DFT results

compound	symmetry	theory	net magnetization [μ_B/atom]
LiNi2FeO4	P4/mmm	r2SCAN+U	0.00
TlTaOCl4	C2/m, no. 12	r2SCAN+rVV10	0.00
Y2ThS4	P4/mmm	r2SCAN	0.00
La2ZrSeS4	Pbam, no. 55	r2SCAN+rVV10	0.00